First-principles data

Calculations on AuBrF6 (space group P21) with r2SCAN+rVV10 yield an energy offset between the first and second valence bands of 0.14 eV.
With DFT-r2SCAN, we obtain for tetragonal Ti3Mo2Pd (space group P4/mmm, #123) a bulk modulus of 175 GPa.
With r2SCAN+rVV10, we obtain for tetragonal LiTlHg2S4 (space group I-42m, #121) a band gap pressure coefficient of 23.2 meV/GPa, a calculated bandgap volume deformation potential α_V of -1.11 eV, a calculated rate of change of the minimum vertical gap with the natural logarithm of volume of -1.11 eV and a bulk modulus of elasticity of 47.8 GPa.
Calculations on CaPtZn (space group Cmcm) with DFT-r2SCAN yield an absolute value of the nuclear quadrupole coupling constant of zinc of 26.7 MHz and a highest pure quadrupole resonance frequency of zinc of 7.90 MHz.
With r2SCAN+rVV10, we obtain for triclinic C18H17BrO2S (space group P-1, #2) an electric field gradient V_zz at S of -19.6 ×10²¹ V/m², a η_Q(S) of 0.15, an absolute value of the nuclear quadrupole coupling constant of sulfur of 32.9 MHz, a highest pure quadrupole resonance frequency of sulfur of 16.5 MHz, an electric field gradient V_zz at Br of 72.0 ×10²¹ V/m² and a η_Q(Br) of 0.17.
Calculations on orthorhombic KSr2F6 (space group Immm, #71) with DFT-HSE06 yield a calculated lowest direct bandgap of 3.04 eV.
With DFT-r2SCAN, we obtain for monoclinic TlBa2RuO6 (space group C2/m, #12) a hole effective mass along a* of 3.5 m_e, a b-axis hole mass m_h,b of 4.8 m_e and a m_h* (∥ c) of 4.9 m_e.
Calculations on TaOCl2 (space group C2/m) with r2SCAN+rVV10 yield a Ta 5d orbital occupancy per atom of 2.9, a mean energy of the filled tantalum 5d states measured from the valence band edge of -3.68 eV, an O 2p orbital occupancy per atom of 4.8, a mean energy of the filled oxygen 2p states measured from the valence band edge of -4.06 eV, a Cl 3p orbital occupancy per atom of 5.3 and a mean energy of the filled chlorine 3p states measured from the valence band edge of -3.96 eV.
With DFT-r2SCAN, we obtain for rhombohedral Nb6Cu7 (space group R-3m, #166) a resistivity–mean free path product along the worst axis of 16.5 ×10⁻¹⁶ Ω m² and a transport spin polarization of -2 %.
With DFT-r2SCAN, we obtain for orthorhombic MnRu3Al2 (space group Cmmm, #65) a μ_0M_s of 0.36 T and a spin polarization P at the Fermi energy of 21 %.
Calculations on hexagonal Zr6IrIn2 (space group P-62m, #189) with DFT-r2SCAN yield an ε″ (interband, 0.5 eV) of 64, an ε″ (interband, 0.75 eV) of 37, an ε″ (interband, 1 eV) of 28, an ε″ (interband, 1.25 eV) of 22, an ε″ (interband, 1.5 eV) of 22 and an ε″ (interband, 2 eV) of 19.
Calculations on orthorhombic Pd2SnBi (space group Pmmn, #59) with DFT-r2SCAN yield a Re(ε) at 633 nm of -15 and an imaginary part of the dielectric function at 633 nm of 14.